| Compound | Theory | Remark | Single-path hopping rate in the most favorable direction at 25 °C [s⁻¹] | Single-path hopping rate in the most favorable direction at 100 °C [s⁻¹] | Single-path hopping rate in the most favorable direction at 250 °C [s⁻¹] | Single-path hopping rate in the most favorable direction at 400 °C [s⁻¹] |
|---|---|---|---|---|---|---|
| Ir/Co(0001) (single adatom, 3% biaxial compression) | transition-state theory on r2SCAN+rVV10 with RPBE's prefactor | not checked against measurements; only a scale, as the barrier is under 3 kT | 1.4e+12 | 1.4e+12 | 1.5e+12 | 1.6e+12 |
| a single Cu adatom on Mo(100) | transition-state theory on RPBE with PBEsol's prefactor | the same calculation in r2SCAN+rVV10 missed its lab check on barriers | 780 | 70000 | 1.2e+07 | 2e+08 |